Computed values

formula; symmetry; case; theory; remark; result
SiCl2SiCl3 on the Si-terminated tetragonal WSi2(112) surface at an initial N coverage of 4.8 atoms/nm²; -; surface cell area 1.24 nm²; rev-vdW-DF2; "this method missed its lab check on clean surfaces; the surface itself rearranges; the layer rearranges into a lower form than its reference; an adsorbed state may be short-lived"; weakening of adsorption relative to the clean surface (positive if weaker) 0.18 eV
aluminum nitride (AlN); -; complex of a Zr atom occupying an Al lattice site and a Hf atom occupying an Al lattice site, charge 0, spin 1, about Cs symmetry, nucleus: Al with 4 N at 1.86 to 1.90 Å, 3.2 Å from the atom with the most spin, mean of 2 alike; DD-PBE0 on HSE06 geometries; "the ground state is unsure; the sign means little, as η is near 1"; ²⁷Al CQ 2.38 MHz
Ge:Be (Fd-3m, [Be] = 3.4×10²⁰ cm⁻³, 0.781% of Ge sites); -; periodic charge-neutral doping, pristine r2SCAN lattice constants, SOC not included, using the L-valley conduction band edge; LAK on r2SCAN geometries; not checked against measurements; cell volume times rms matrix element of the dopant potential between valence states separated by 0.48 Å⁻¹ and lying 0.28 eV from the band edge 73 eV Å³
cubic CoFe intermetallic; No. 221; under [110] uniaxial tensile stress; RPBE; "the same calculation in PBEsol missed its lab check; in PBEsol an instability sets in before the peak"; ideal tensile strength σ_ideal at the first Cauchy stress maximum 32.4 GPa